Calculated properties

A dilute Ni solute in NbFeSi2 [Pbam] was studied in DFT (r2SCAN), where its ΔH<sub>sol</sub>(Ni) equals -0.96 eV, its nickel solution energy E<sub>sol</sub> at saturation equals 0.08 eV and its lattice volume change per dissolved nickel atom equals -0.1 Å³.
Within DFT (r2SCAN), a dilute Ni dopant in orthorhombic scandium digermanide [Cmcm] is found to have a ΔH<sub>sol</sub>(Ni) of 0.56 eV, a nickel solution energy E<sub>sol</sub> at saturation of 1.33 eV, a lattice volume change per dissolved nickel atom of -5.1 Å³ and a Ni–vacancy binding energy of -0.31 eV.
Within DFT (r2SCAN), a dilute Ni solute in hR24-WB3 [R-3m] is found to have a ΔH<sub>sol</sub>(Ni) of 2.30 eV, a nickel solution energy E<sub>sol</sub> at saturation of 2.74 eV and a lattice volume change per dissolved nickel atom of -0.9 Å³.
Within DFT (r2SCAN), a dilute Ni solute in Nb3B2 [P4/mbm] is found to have a ΔH<sub>sol</sub>(Ni) of 0.68 eV, a nickel solution energy E<sub>sol</sub> at saturation of 1.14 eV and a lattice volume change per dissolved nickel atom of 6.8 Å³.
A dilute Ni dopant in orthorhombic HfRhSi [Pnma] was studied in DFT (r2SCAN), where its ΔH<sub>sol</sub>(Ni) equals -0.87 eV, its nickel solution energy E<sub>sol</sub> at saturation equals 0.15 eV and its lattice volume change per dissolved nickel atom equals -3.3 Å³.
A dilute Ni dopant in orthorhombic Ir<sub>2</sub>Si [Pnma] was studied in DFT (r2SCAN), where its ΔH<sub>sol</sub>(Ni) equals 0.05 eV, its nickel solution energy E<sub>sol</sub> at saturation equals 0.09 eV and its lattice volume change per dissolved nickel atom equals -3.0 Å³.
A dilute Ni solute in Ta2Nb3C4 [C2/m] was studied in DFT (r2SCAN), where its ΔH<sub>sol</sub>(Ni) equals 1.80 eV, its nickel solution energy E<sub>sol</sub> at saturation equals 2.05 eV and its lattice volume change per dissolved nickel atom equals 7.3 Å³.
Within DFT (r2SCAN), a dilute Ni dopant in orthorhombic Zr<sub>3</sub>InN [Cmcm] is found to have a ΔH<sub>sol</sub>(Ni) of -0.13 eV, a nickel solution energy E<sub>sol</sub> at saturation of 0.96 eV and a lattice volume change per dissolved nickel atom of -9.9 Å³.